Calculations on Nb on Ni's site in Ni in Fm-3m with RPBE (remark: this method missed its lab check) yield an isotropic principal value of the elastic dipole (positive if it expands the crystal) of 7.1 eV. With DFT-PBEsol, we obtain for Ru-site Cr (CrRu) in B2 RuAl in Pm3̄m (remark: not checked against measurements) an isotropic principal value of the elastic dipole (positive if it expands the crystal) of 1.4 eV. With DFT-HSE06, we obtain for a substitutional Ru atom (RuC) in cubic diamond (C) (ground-state configuration in each charge state) an isotropic principal value of the elastic dipole (positive if it expands the crystal) (charge 0) of 35.2 eV. With DFT-PBEsol, we obtain for interstitial Mg in zinc-blende InP in F-43m (in the lowest form on its migration path) (remark: the same calculation in r2SCAN missed its lab check) an isotropic principal value of the elastic dipole (positive if it expands the crystal) (charge +2, Fermi level at the valence band top) of 8.3 eV. With DFT-r2SCAN, we obtain for Al-site Co (CoAl) in B2 NiAl in Pm3̄m (remark: not checked against measurements) an isotropic principal value of the elastic dipole (positive if it expands the crystal) of -1.3 eV. With DD-r2SCAN, we obtain for C on B's site in BN in F-43m (in its lowest form at each charge) (remark: not checked against measurements) an isotropic principal value of the elastic dipole (positive if it expands the crystal) (charge +1, Fermi level at the valence band top) of -3.2 eV. Calculations on a substitutional Ta atom (TaIr) in fcc Ir in Fm3̄m with RPBE (remark: the same calculation in PBEsol missed its lab check) yield an isotropic principal value of the elastic dipole (positive if it expands the crystal) of 6.2 eV. With DD-r2SCAN, we obtain for Ti on Ga's site in zinc-blende GaP in F-43m (in its lowest form at each charge) (remark: not checked against measurements) an isotropic principal value of the elastic dipole (positive if it expands the crystal) (charge -1, Fermi level at the valence band top) of 4.0 eV.